First-principles data

| compound | symmetry | method | result |
|---|---|---|---|
| CuAuAl | I4mm | r2SCAN | number of electrons in occupied 3d states per Cu atom 9.8; centre of gravity of the occupied Cu 3d states with respect to the Fermi energy -3.30 eV; number of electrons in occupied 5d states per Au atom 9.6; centre of gravity of the occupied Au 5d states with respect to the Fermi energy -5.66 eV; number of electrons in occupied 3p states per Al atom 2.5; centre of gravity of the occupied Al 3p states with respect to the Fermi energy -4.51 eV |
| In2FeNaF6 | Fm-3m, #225 | r²SCAN+U | energy offset ΔE to the next same-spin valence band 0.00 eV |
| Ir5Zr2Si3 | Cmc21, #36 | r2SCAN | N(E_F) 0.35 per eV per atom |
| Bi2InCs3 | Ibam, #72 | r²SCAN+rVV10 | average volume of cesium atoms by Bader partitioning 44.2 Å³; average volume of indium atoms by Bader partitioning 27.7 Å³; average volume of bismuth atoms by Bader partitioning 60.1 Å³ |
| CaAu4Sb | F-43m | r2SCAN | volume per atom 20.9 Å^3/atom |
| ZnNd | Pm-3m, #221 | r2SCAN | N(E_F) 1.05 per eV per atom |
| Mg2CoNb2O8 | C2/c | r²SCAN+U | calculated minimum direct band gap 3.26 eV |
| AlAuAg2Y4 | R-3m, #166 | r2SCAN | ΔH_f -0.51 eV/atom |
| U3AgK3S8 | R-3m, #166 | HSE06 | calculated bandgap energy 2.10 eV |
| VYSe4 | P-1, #2 | r²SCAN+rVV10 | number of electrons in occupied 4d states per Y atom 1.8; number of electrons in occupied 3d states per V atom 3.8; band center ε_3d − E_VBM of occupied V states -2.17 eV; number of electrons in occupied 4p states per Se atom 4.5; band center ε_4p − E_VBM of occupied Se states -2.01 eV |
| BiCa2Ba2SbS | I4mm, #107 | r²SCAN+rVV10 | calculated minimum direct band gap 0.80 eV; calculated E_gap with SO coupling 0.39 eV |
| NbTiI6 | C2/m, #12 | r²SCAN+U+rVV10 shifted to the HSE06 gap | refractive index extrapolated to infinite wavelength 2.53; ε_inf 6.41; index of refraction n for 589 nm light 2.15; double refraction at long wavelengths 0.510; Δn at 589 nm 0.991; threshold energy for direct absorption of 1 per micrometer 1.07 eV |